Relaxed structures from a DFT study of Re on Si's site at the 30° Shockley partial in Si (Fd-3m)

They can include metastable forms and reference structures, such as a clean host or a free molecule. Learned potentials proposed many of the starting structures, and made any amorphous part.

The defect in the dipole's cell (ReSi575, net moment 1 μB), relaxed in r2SCAN:
576
Lattice="20.5541 -18.8822 0.9265 19.5229 18.8822 -0.7957 0 0 15.3992" pbc="T T T"
Si 11.996 9.03 -0.317
Si 27.566 9.824 -0.264
Si 16.5 5.89 -0.151
Si 25.383 6.67 -0.176
Si 25.362 9.019 -0.184
Si 14.235 9.811 -0.201
Si 14.26 12.178 -0.18
Si 16.55 3.534 -0.086
Si 23.227 3.53 -0.072
Si 23.173 5.882 -0.125
Si 18.726 6.667 -0.123
Si 18.708 9.024 -0.138
Si 20.931 9.806 -0.134
Si 20.939 12.162 -0.105
Si 23.159 12.948 -0.132
Si 16.502 12.953 -0.115
Si 23.193 15.304 -0.066
Si 21.02 2.74 -0.047
Si 16.559 15.312 -0.042
Si 18.801 16.106 -0.017
Si 12.379 -0.411 0.14
Si 18.914 -0.396 0.081
Si 14.551 0.39 0.067
Si 21.119 0.386 0.061
Si 12.421 -2.778 0.265
Si 25.758 -2.746 0.253
Si 28.089 -6.659 0.404
Si 10.287 -6.035 0.435
Si 10.283 -3.727 0.436
Si 30.329 -3.443 0.444
Si 30.324 -5.835 0.504
Si 8.047 -6.726 0.555
Si 5.877 -2.775 0.671
Si 32.599 -2.716 0.829
Si 5.952 -0.394 0.848
Si 3.787 0.405 0.938
Si 39.551 -0.409 1.066
Si 37.36 0.397 1.12
Si 4.066 2.759 1.158
Si 6.333 3.528 1.242
Si 32.82 -0.375 1.282
Si 6.378 5.893 1.318
Si 33.115 3.609 1.433
Si 33.134 5.947 1.479
Si 8.627 6.647 1.518
Si 28.701 6.717 1.609
Si 28.687 9.055 1.631
Si 10.877 9.841 1.579
Si 9.186 -0.625 1.716
Si 10.95 2.694 1.68
Si 30.907 2.875 1.652
Si 13.137 5.88 1.68
Si 26.506 5.896 1.737
Si 15.359 9.031 1.737
Si 13.174 3.517 1.762
Si 26.549 3.543 1.788
Si 19.843 5.88 1.811
Si 15.368 6.669 1.758
Si 22.061 6.663 1.801
Si 22.038 9.016 1.788
Si 17.591 9.809 1.784
Si 24.254 9.798 1.751
Si 24.254 12.147 1.775
Si 17.607 12.169 1.813
Si 19.837 12.953 1.829
Si 28.83 -0.378 1.943
Si 24.479 0.39 1.939
Si 17.679 2.747 1.861
Si 24.351 2.744 1.852
Si 19.898 3.526 1.868
Si 19.887 15.31 1.901
Si 22.113 16.105 1.883
Si 15.596 -0.399 2.041
Si 22.274 -0.401 1.977
Si 11.246 0.368 2.037
Si 17.8 0.395 2.002
Si 17.964 -16.116 2.095
Si 20.19 -15.321 2.078
Si 20.24 -12.963 2.149
Si 20.177 -3.533 2.111
Si 15.724 -2.753 2.127
Si 22.395 -2.753 2.118
Si 15.822 -12.157 2.204
Si 22.47 -12.18 2.166
Si 15.82 -9.808 2.228
Si 22.486 -9.82 2.195
Si 18.036 -9.026 2.191
Si 24.719 -9.041 2.249
Si 18.016 -6.673 2.18
Si 24.708 -6.678 2.224
Si 13.569 -5.905 2.242
Si 20.233 -5.887 2.168
Si 13.526 -3.552 2.192
Si 26.902 -3.527 2.219
Si 11.386 -9.065 2.348
Si 26.94 -5.89 2.302
Si 9.169 -2.884 2.328
Si 29.126 -2.704 2.3
Si 30.89 0.615 2.263
Si 29.202 -9.852 2.402
Si 11.374 -6.727 2.371
Si 31.451 -6.658 2.463
Si 6.942 -5.957 2.5
Si 6.961 -3.619 2.546
Si 33.7 -5.904 2.661
Si 33.744 -3.54 2.737
Si 7.256 0.364 2.697
Si 36.013 -2.774 2.817
Si 2.716 -0.408 2.858
Si 0.526 0.396 2.911
Si 36.289 -0.419 3.038
Si 34.125 0.383 3.13
Si 7.478 2.705 3.151
Si 34.199 2.764 3.308
Si 32.029 6.717 3.424
Si 9.748 3.433 3.536
Si 29.792 3.717 3.544
Si 9.754 5.825 3.477
Si 29.788 6.026 3.544
Si 11.994 9.031 3.533
Si 11.989 6.649 3.578
Si 27.582 9.81 3.585
Si 14.318 2.737 3.728
Si 27.654 2.769 3.714
Si 16.495 5.884 3.7
Si 23.183 5.882 3.723
Si 18.722 6.665 3.727
Si 25.394 6.673 3.671
Si 18.707 9.023 3.711
Si 25.368 9.023 3.664
Si 14.232 9.815 3.65
Si 20.931 9.807 3.716
Si 14.253 12.184 3.675
Si 20.945 12.164 3.743
Si 23.167 12.95 3.716
Si 16.495 12.954 3.741
Si 27.697 0.401 3.84
Si 21.028 2.741 3.801
Si 16.544 3.527 3.767
Si 23.236 3.527 3.775
Si 16.547 15.314 3.818
Si 23.215 15.308 3.779
Si 18.787 16.106 3.84
Si 18.954 -0.39 3.916
Si 25.524 -0.399 3.913
Si 14.439 0.387 3.948
Si 21.161 0.388 3.899
Si 21.276 -16.119 3.994
Si 16.883 -15.315 4.044
Si 23.521 -15.331 4.016
Si 19.052 -2.742 4.021
Si 12.226 -0.428 4.046
Si 16.918 -12.958 4.11
Si 23.582 -12.975 4.086
Si 19.137 -12.173 4.084
Si 19.136 -9.818 4.114
Si 21.35 -9.023 4.108
Si 21.347 -6.669 4.103
Si 16.902 -5.891 4.105
Si 23.575 -5.899 4.133
Si 16.847 -3.538 4.051
Si 23.524 -3.543 4.066
Si 12.415 -2.774 4.122
Si 25.744 -2.747 4.106
Si 25.82 -12.191 4.161
Si 12.506 -9.834 4.244
Si 25.848 -9.825 4.184
Si 14.71 -9.027 4.161
Si 14.692 -6.679 4.154
Si 28.087 -9.04 4.301
Si 28.094 -6.661 4.252
Si 10.244 -5.915 4.292
Si 30.332 -5.841 4.349
Si 10.225 -3.554 4.3
Si 30.344 -3.452 4.288
Si 8.045 -6.726 4.407
Si 5.918 -2.793 4.513
Si 6.132 -0.431 4.636
Si 32.628 -2.734 4.658
Si 3.924 0.389 4.743
Si 30.935 0.612 4.719
Si 32.986 -0.404 5.028
Si 39.492 -0.408 4.957
Si 37.298 0.395 5.022
Si 4.084 2.753 5.001
Si 6.347 3.518 5.076
Si 6.387 5.886 5.16
Si 33.134 3.613 5.254
Si 33.141 5.951 5.325
Si 30.933 2.864 5.374
Si 8.632 6.646 5.363
Si 10.876 9.843 5.43
Si 10.922 2.68 5.545
Si 13.127 5.869 5.534
Si 28.697 6.721 5.507
Si 28.687 9.058 5.506
Si 13.159 3.502 5.616
Si 26.542 3.546 5.639
Si 26.5 5.898 5.594
Si 15.361 6.661 5.609
Si 22.063 6.663 5.646
Si 15.356 9.024 5.585
Si 22.038 9.015 5.636
Si 17.59 9.805 5.633
Si 24.253 9.796 5.6
Si 24.25 12.145 5.629
Si 28.987 -0.358 5.693
Si 17.684 2.746 5.708
Si 24.345 2.744 5.71
Si 19.901 3.527 5.714
Si 19.846 5.881 5.658
Si 17.611 12.164 5.659
Si 19.841 12.951 5.676
Si 19.894 15.309 5.743
Si 22.122 16.107 5.723
Si 15.632 -0.4 5.846
Si 17.827 0.394 5.823
Si 24.443 0.39 5.834
Si 20.183 -15.321 5.933
Si 22.247 -0.404 5.856
Si 17.954 -16.118 5.954
Si 20.242 -12.965 5.997
Si 15.828 -12.152 6.049
Si 22.474 -12.186 6.01
Si 22.484 -9.817 6.031
Si 18.034 -9.022 6.041
Si 18.009 -6.671 6.033
Si 20.22 -5.878 6.013
Si 13.533 -3.555 6.04
Si 20.168 -3.524 5.96
Si 15.73 -2.753 5.969
Si 22.389 -2.757 5.972
Si 11.089 0.348 5.987
Si 15.816 -9.804 6.078
Si 24.731 -9.034 6.103
Si 24.719 -6.673 6.068
Si 13.575 -5.908 6.084
Si 26.951 -5.88 6.147
Si 26.918 -3.512 6.064
Si 29.154 -2.69 6.135
Si 11.387 -9.067 6.174
Si 11.378 -6.731 6.172
Si 29.203 -9.853 6.253
Si 31.446 -6.657 6.317
Si 9.143 -2.874 6.306
Si 6.936 -5.96 6.354
Si 6.943 -3.623 6.425
Si 33.691 -5.898 6.52
Si 33.73 -3.529 6.603
Si 35.993 -2.765 6.677
Si 2.778 -0.406 6.656
Si 0.585 0.398 6.721
Si 7.091 0.393 6.651
Si 36.152 -0.402 6.934
Si 9.141 -0.622 6.961
Si 33.945 0.42 7.043
Si 7.449 2.723 7.021
Si 34.159 2.783 7.166
Si 9.747 5.83 7.331
Si 32.031 6.717 7.272
Si 9.733 3.442 7.392
Si 29.851 3.544 7.38
Si 29.831 5.905 7.387
Si 11.985 6.65 7.429
Si 11.994 9.03 7.382
Si 27.567 9.824 7.435
Si 16.5 5.889 7.548
Si 25.383 6.67 7.524
Si 25.362 9.019 7.515
Si 14.234 9.81 7.497
Si 14.259 12.178 7.519
Si 27.849 0.417 7.633
Si 14.331 2.737 7.574
Si 27.66 2.764 7.557
Si 16.551 3.533 7.614
Si 23.227 3.529 7.627
Si 23.173 5.882 7.574
Si 18.726 6.667 7.576
Si 18.707 9.024 7.562
Si 20.931 9.806 7.566
Si 20.939 12.162 7.595
Si 23.159 12.948 7.568
Si 16.501 12.953 7.584
Si 23.193 15.304 7.634
Si 25.635 -0.398 7.731
Si 21.019 2.74 7.653
Si 16.559 15.312 7.658
Si 18.801 16.106 7.683
Si 21.29 -16.115 7.838
Si 12.379 -0.411 7.839
Si 18.913 -0.396 7.781
Si 14.551 0.39 7.767
Si 21.119 0.386 7.761
Si 16.863 -15.319 7.899
Si 23.531 -15.325 7.859
Si 23.586 -12.966 7.934
Si 19.142 -12.191 7.934
Si 21.356 -6.661 7.945
Si 16.839 -3.536 7.904
Si 23.529 -3.54 7.915
Si 19.046 -2.748 7.878
Si 16.909 -12.959 7.962
Si 25.826 -12.195 8.005
Si 19.144 -9.826 7.971
Si 25.849 -9.827 8.037
Si 14.705 -9.031 8.015
Re 21.377 -9.028 7.968
Si 14.681 -6.681 8.008
Si 16.891 -5.889 7.957
Si 23.601 -5.905 7.985
Si 12.422 -2.779 7.965
Si 25.758 -2.75 7.953
Si 12.492 -9.819 8.095
Si 28.088 -6.661 8.104
Si 10.288 -6.035 8.135
Si 10.284 -3.727 8.136
Si 30.329 -3.444 8.144
Si 28.085 -9.042 8.151
Si 30.323 -5.835 8.204
Si 8.048 -6.726 8.255
Si 5.877 -2.774 8.37
Si 32.599 -2.716 8.529
Si 5.952 -0.393 8.548
Si 3.787 0.408 8.64
Si 39.551 -0.408 8.766
Si 37.36 0.397 8.819
Si 4.065 2.763 8.861
Si 6.333 3.529 8.943
Si 32.82 -0.375 8.982
Si 6.379 5.894 9.018
Si 33.116 3.609 9.133
Si 33.135 5.948 9.178
Si 8.628 6.648 9.218
Si 28.701 6.717 9.308
Si 28.688 9.055 9.331
Si 10.878 9.841 9.279
Si 9.186 -0.625 9.416
Si 10.95 2.694 9.38
Si 30.907 2.875 9.351
Si 13.137 5.88 9.38
Si 26.506 5.896 9.437
Si 15.358 9.031 9.436
Si 24.254 9.798 9.45
Si 13.174 3.517 9.461
Si 26.549 3.542 9.487
Si 19.843 5.88 9.51
Si 15.368 6.669 9.458
Si 22.061 6.663 9.5
Si 22.038 9.016 9.487
Si 17.59 9.809 9.483
Si 24.254 12.147 9.475
Si 17.607 12.169 9.512
Si 19.837 12.953 9.529
Si 28.831 -0.377 9.643
Si 24.479 0.389 9.639
Si 17.68 2.745 9.562
Si 24.351 2.743 9.552
Si 19.898 3.526 9.567
Si 19.887 15.31 9.6
Si 22.112 16.106 9.583
Si 15.596 -0.399 9.741
Si 22.273 -0.402 9.676
Si 11.246 0.368 9.736
Si 17.801 0.393 9.703
Si 17.964 -16.116 9.795
Si 20.19 -15.321 9.778
Si 20.172 -3.526 9.815
Si 15.725 -2.753 9.828
Si 22.394 -2.756 9.819
Si 20.243 -12.965 9.853
Si 15.824 -12.154 9.903
Si 22.472 -12.186 9.859
Si 15.813 -9.806 9.932
Si 22.492 -9.814 9.908
Si 18.028 -9.019 9.899
Si 18.013 -6.668 9.879
Si 24.715 -6.685 9.93
Si 13.57 -5.905 9.943
Si 20.227 -5.882 9.873
Si 13.527 -3.552 9.892
Si 26.903 -3.527 9.92
Si 11.387 -9.065 10.048
Si 24.737 -9.046 9.959
Si 26.943 -5.891 10.003
Si 9.169 -2.884 10.027
Si 29.127 -2.704 10
Si 30.891 0.615 9.962
Si 29.204 -9.851 10.104
Si 11.375 -6.727 10.071
Si 31.451 -6.658 10.162
Si 6.942 -5.957 10.199
Si 6.961 -3.618 10.245
Si 33.7 -5.904 10.361
Si 33.744 -3.539 10.436
Si 7.256 0.365 10.397
Si 36.013 -2.773 10.516
Si 2.716 -0.407 10.559
Si 0.526 0.398 10.611
Si 36.289 -0.418 10.738
Si 34.125 0.383 10.83
Si 7.478 2.705 10.851
Si 34.199 2.764 11.008
Si 32.028 6.717 11.123
Si 9.748 3.433 11.236
Si 29.792 3.717 11.243
Si 9.754 5.825 11.177
Si 29.788 6.026 11.244
Si 11.994 9.031 11.233
Si 11.989 6.65 11.278
Si 14.232 9.815 11.35
Si 27.581 9.81 11.284
Si 14.318 2.737 11.428
Si 27.654 2.769 11.414
Si 16.495 5.884 11.399
Si 23.183 5.881 11.422
Si 18.722 6.665 11.427
Si 25.394 6.673 11.371
Si 18.707 9.023 11.41
Si 25.368 9.023 11.364
Si 20.931 9.807 11.415
Si 14.253 12.184 11.374
Si 20.945 12.164 11.442
Si 23.168 12.95 11.415
Si 16.495 12.955 11.44
Si 27.697 0.401 11.54
Si 21.028 2.741 11.5
Si 16.544 3.527 11.466
Si 23.236 3.527 11.475
Si 16.547 15.314 11.517
Si 23.215 15.307 11.479
Si 18.787 16.106 11.539
Si 18.955 -0.392 11.62
Si 25.525 -0.399 11.613
Si 14.439 0.387 11.648
Si 21.161 0.388 11.598
Si 21.276 -16.117 11.695
Si 16.883 -15.314 11.744
Si 23.519 -15.324 11.719
Si 19.053 -2.745 11.73
Si 12.226 -0.429 11.746
Si 16.918 -12.957 11.81
Si 23.581 -12.964 11.793
Si 19.137 -12.171 11.782
Si 19.139 -9.815 11.813
Si 21.354 -9.02 11.824
Si 21.349 -6.668 11.802
Si 16.902 -5.89 11.805
Si 23.577 -5.899 11.833
Si 16.847 -3.538 11.753
Si 23.525 -3.543 11.766
Si 12.415 -2.774 11.822
Si 25.745 -2.747 11.806
Si 25.822 -12.189 11.862
Si 12.505 -9.834 11.946
Si 25.862 -9.823 11.894
Si 14.708 -9.027 11.868
Si 14.692 -6.678 11.856
Si 28.096 -9.04 12.006
Si 28.096 -6.66 11.954
Si 10.244 -5.915 11.992
Si 10.225 -3.554 11.999
Si 30.345 -3.451 11.987
Si 8.046 -6.726 12.107
Si 30.333 -5.84 12.05
Si 5.918 -2.793 12.213
Si 6.132 -0.431 12.336
Si 32.629 -2.733 12.358
Si 3.924 0.391 12.443
Si 30.935 0.612 12.418
Si 32.986 -0.403 12.728
Si 39.491 -0.408 12.656
Si 37.299 0.396 12.722
Si 4.084 2.755 12.701
Si 6.347 3.518 12.777
Si 6.387 5.886 12.861
Si 33.133 3.613 12.954
Si 33.14 5.95 13.024
Si 30.933 2.864 13.073
Si 8.633 6.646 13.064
Si 10.88 9.843 13.132
Si 10.923 2.68 13.244
Si 13.128 5.87 13.233
Si 28.697 6.722 13.207
Si 28.686 9.058 13.206
Si 13.159 3.502 13.315
Si 26.542 3.546 13.338
Si 26.5 5.898 13.294
Si 15.362 6.662 13.308
Si 22.063 6.663 13.346
Si 15.356 9.025 13.284
Si 22.037 9.015 13.335
Si 17.59 9.804 13.332
Si 24.253 9.796 13.299
Si 24.249 12.144 13.329
Si 28.987 -0.358 13.392
Si 17.684 2.747 13.408
Si 24.345 2.745 13.41
Si 19.901 3.527 13.414
Si 19.846 5.881 13.357
Si 17.611 12.164 13.359
Si 19.841 12.951 13.375
Si 19.894 15.308 13.443
Si 22.122 16.105 13.422
Si 15.632 -0.399 13.546
Si 17.827 0.395 13.525
Si 24.444 0.391 13.533
Si 20.182 -15.318 13.634
Si 22.248 -0.402 13.556
Si 17.954 -16.116 13.654
Si 20.236 -12.96 13.701
Si 15.826 -12.154 13.749
Si 22.466 -12.173 13.714
Si 22.488 -9.813 13.746
Si 18.037 -9.026 13.744
Si 18.014 -6.673 13.732
Si 20.23 -5.888 13.722
Si 13.533 -3.555 13.74
Si 20.174 -3.534 13.665
Si 15.73 -2.753 13.67
Si 22.391 -2.755 13.671
Si 11.089 0.348 13.686
Si 15.821 -9.805 13.78
Si 24.723 -9.034 13.796
Si 24.716 -6.671 13.772
Si 13.575 -5.908 13.785
Si 26.951 -5.879 13.847
Si 26.918 -3.511 13.764
Si 29.154 -2.69 13.835
Si 11.385 -9.067 13.875
Si 11.378 -6.731 13.872
Si 29.209 -9.853 13.956
Si 31.447 -6.656 14.018
Si 9.143 -2.874 14.005
Si 6.936 -5.96 14.054
Si 6.943 -3.623 14.124
Si 33.692 -5.897 14.22
Si 33.731 -3.529 14.303
Si 35.994 -2.765 14.377
Si 2.777 -0.407 14.354
Si 0.585 0.398 14.421
Si 7.091 0.393 14.35
Si 36.153 -0.401 14.634
Si 9.142 -0.622 14.66
Si 33.945 0.421 14.743
Si 7.449 2.723 14.721
Si 34.159 2.783 14.865
Si 9.748 5.83 15.031
Si 32.03 6.717 14.972
Si 9.733 3.441 15.092
Si 29.851 3.544 15.079
Si 29.832 5.905 15.086
Si 11.986 6.65 15.129
Si 27.85 0.419 15.333
Si 14.331 2.737 15.274
Si 27.661 2.765 15.256
Si 25.637 -0.396 15.431
Si 21.289 -16.116 15.537
Si 16.862 -15.318 15.599
Si 23.529 -15.323 15.56
Si 23.581 -12.962 15.635
Si 19.132 -12.174 15.635
Si 16.84 -3.537 15.604
Si 23.532 -3.536 15.613
Si 19.047 -2.748 15.578
Si 16.909 -12.959 15.662
Si 25.824 -12.194 15.705
Si 19.144 -9.816 15.664
Si 25.845 -9.825 15.733
Si 14.705 -9.032 15.714
Si 21.367 -9.03 15.667
Si 14.682 -6.682 15.708
Si 21.354 -6.673 15.652
Si 16.894 -5.891 15.656
Si 23.582 -5.894 15.681
Si 12.492 -9.819 15.794
Si 28.084 -9.041 15.849
